Simulation summary

AlAgSr₂ in Amm2, #38 / HSE06 / mean density of states in a window of roughly ±0.2 eV centred on EF 0.697 states/eV per atom / average vF 4.890 10⁵ m/s
AlNaSiSe₄ in I4̄, #82 / PBEsol / bulk modulus 23 GPa
Hf₂CS MAX phase in P6₃/mmc, #194 / LDA / theoretical bandgap energy 0.00 eV
In₂Se₂S in Cm, #8 / rev-vdW-DF2 / hole eff. mass (directional harmonic avg.) 0.736 m0
CaPt2Ge2 in I4/mmm / PBEsol / theoretical bandgap energy 0.00 eV
InAlLa₂Mg₄O₂ in I4/mmm, #139 / PBEsol / bulk modulus 68 GPa
ZrSc₃As₂ in P4̄m2, #115 / LDA / mean density of states in a window of roughly ±0.2 eV centred on EF 0.848 states/eV per atom
Sr₄As₂BrI in R3̄m, #166 / PBEsol / theoretical smallest valence-to-conduction band gap at the same k-point 1.461 eV